Computed values

[HSE06] Ti2TaGe in P4/mmm, tetragonal (remark: doubtful: it includes the strain energy of another functional's geometry): enthalpy of formation = -0.41 eV atom⁻¹
[r²SCAN+SOC] Cu3AsSe4 in P-43m, Sb substituting for As, 1 in 8 (remark: doubtful: it includes the strain energy of another functional's geometry): energy of substitution = -0.33 eV
[HISS] Nb2Pt in I4/mcm, (101) surface, 10.0 Å film (remark: doubtful: it includes the strain energy of another functional's geometry): surface energy γ = 2.75 J m-2
[r²SCAN] TiRuRhZn, (110)-oriented slab, thickness ~9 Å, Ir replacing the outermost Rh atoms: work function φ = 4.75 eV
[HSE06] RuRhCo in I4mm, tetragonal, neutral Ru vacancy, 27-site supercell (remark: doubtful: the run may have ended in a false, metastable or unconverged electronic or spin state): density of states within about 0.4 eV of the Fermi energy = 0.601 states/eV per atom, spin polarisation of the electronic states near the Fermi level = 10.60 %, total spin magnetic moment of the cell = 32.47 μB, maximum spin magnetic moment on a single atom = 2.502 μB
[HSEsol] Li4ZnN2 in R-3m, rhombohedral, (11-20) surface plane, 7.2 Å thick film: calculated bandgap = 2.29 eV
[PBEsol] BaMgS2, (001)-oriented slab, around 9 Å in thickness, indices relative to the ordered structure's axes, outermost Ba exchanged for Ca: calculated E_g^dir = 2.154 eV
[LDA] ordered In0.5Al0.5P in P-4m2, tetragonal, Pb replacing In, 12.5% Pb doping (remark: doubtful: the moment doesn't fit the electron count, so bands are partly filled on this k-mesh): total spin magnetic moment of the cell = 0.537 μB, maximum spin magnetic moment on a single atom = 0.080 μB